Q: What does PBEsol give for substitutional hafnium on the titanium site (HfTi) (site 2 of 2) in barium lanthanum titanium oxide (Ba$_2$LaTi$_3$O$_9$) [P2/m] (1 in 6)?
A: The energy of substitution is -0.3 eV.

Q: What does PBEsol give for Mn substituting for Mo in Mo2GaC MAX phase [P63/mmc] (1 in 16)?
A: The energy of substitution is 0.2 eV.

Task: estimate the PBEsol result for substitutional chromium on the niobium site (CrNb) in intermetallic NbRhNi$_4$ [F$\bar{4}$3m] (1 in 4).
Answer: energy of substitution 2.4 eV

Task: estimate the MACE-MPA-0 (machine-learned potential) result for Co substituting for Pt in Zr2Pt2AlBi [Fdd2] (1 in 8).
Answer: energy of substitution 1.4 eV

Task: estimate the HSE06 result for substitutional gallium on the magnesium site (GaMg) in magnesium titanium oxide (Mg$_6$TiO$_8$) [Fm$\bar{3}$m] (1 in 24).
Answer: energy of substitution 4.1 eV

Q: What does LDA give for substitutional sulfur on the oxygen site (SO) in iron gold oxide (Fe$_3$AuO) [Cmcm] (1 in 6) (remark: doubtful: it includes the strain energy of another functional's geometry)?
A: The energy of substitution is 2.2 eV.

Task: estimate the PBEsol result for substitutional lead on the strontium site (PbSr) in strontium gold bismuth oxide (Sr$_2$AuBiO$_6$) [C2/m] (1 in 10).
Answer: energy of substitution 4.0 eV

Q: What does BEEF-vdW give for Sn substituting for Ga in Hf2Zn2Ga [P4/mbm] (1 in 6)?
A: The energy of substitution is 0.4 eV.

Q: What does PET-OMat-S (machine-learned potential) give for Sb substituting for Si in Cu2ZnSiS4 [Pc] (1 in 4)?
A: The energy of substitution is 2.3 eV.

Q: What does PET-OMat-S (machine-learned potential) give for substitutional lead on the silver site (PbAg) in intermetallic Ti$_2$Ag [I4/mmm] (1 in 9)?
A: The energy of substitution is 0.2 eV.

Task: estimate the r2SCAN result for substitutional arsenic on the sulfur site (AsS) (site 1 of 6) in lanthanum ytterbium sulfide (LaYb$_3$S$_6$) [P2$_1$/m] (1 in 24) (remark: doubtful).
Answer: energy of substitution -0.2 eV

Q: What does SCAN+rVV10 give for Ge substituting for Mg in Mg3N2 [Ia-3] (1 in 24) (remark: doubtful: it includes the strain energy of another functional's geometry)?
A: The energy of substitution is 3.5 eV.

Q: What does HSE06 give for Cu substituting for Pt in HfRuPtSi2 [I-4m2] (1 in 5)?
A: The energy of substitution is 1.9 eV.

Q: What does optB86b-vdW give for W substituting for Mo (site 1 of 3) in Mo2STe3 [P-6m2] (1 in 12) (remark: doubtful: it includes the strain energy of another functional's geometry)?
A: The energy of substitution is 0.2 eV.

Q: What does PBEsol give for substitutional selenium on the phosphorus site (SeP) in La$_4$GePTe$_2$ [P2/m] (1 in 4)?
A: The energy of substitution is -0.9 eV.

Task: estimate the r2SCAN result for substitutional gallium on the silicon site (GaSi) (site 3 of 3) in strontium palladium zinc silicide (Sr$_2$Pd$_3$ZnSi$_4$) [C222] (1 in 12).
Answer: energy of substitution 0.0 eV

Q: What does GAM give for substitutional iodine on the selenium site (ISe) (site 1 of 2) in palladium selenide (Pd$_5$Se$_4$) [P2$_1$/c] (1 in 16) (remark: doubtful: it includes the strain energy of another functional's geometry)?
A: The energy of substitution is 0.1 eV.

Q: What does PBEsol give for substitutional gold on the palladium site (AuPd) (site 3 of 3) in Sr$_2$Pd$_4$Ge$_3$Si [P$\bar{4}$m2] (1 in 16)?
A: The energy of substitution is 0.5 eV.

Q: What does PET-OMat-S (machine-learned potential) give for substitutional lithium on the magnesium site (LiMg) (site 1 of 3) in magnesium cadmium zinc sulfide (Mg$_3$CdZn$_4$S$_8$) [P3m1] (1 in 9)?
A: The energy of substitution is 1.2 eV.

Q: What does r2SCAN+SOC give for substitutional platinum on the sulfur site (PtS) (site 2 of 3) in Cu$_2$C$_3$S$_3$ [P$\bar{1}$] (1 in 12) (remark: doubtful: it includes the strain energy of another functional's geometry)?
A: The energy of substitution is 2.3 eV.

Q: What does r2SCAN+SOC give for Ga substituting for Ge in Ca3Ru4Ge4 [I-43m] (1 in 12) (remark: doubtful: it includes the strain energy of another functional's geometry)?
A: The energy of substitution is 0.5 eV.

Task: estimate the PBEsol result for substitutional iron on the nickel site (FeNi) in magnesium nickel silicide (MgNiSi$_3$) [C2/m] (1 in 10).
Answer: energy of substitution 0.2 eV

Task: estimate the r2SCAN result for substitutional indium on the silicon site (InSi) in beta-Sr$_2$SiO$_4$ [P2$_1$/c] (1 in 4) (remark: doubtful).
Answer: energy of substitution 8.1 eV

Task: estimate the HSE06 result for substitutional chromium on the titanium site (CrTi) (3-fold site) in Ti$_3$C$_2$Si [P6$_3$/mmc] (1 in 24).
Answer: energy of substitution 3.0 eV